Calculated properties

At the vdW-DF-cx level, the (1 0 0) Al6PAs5 surface (C2) (6.0 Å film) (remark: doubtful: it includes the strain energy of another functional's geometry) shows a surface energy of 1.0 J/m2.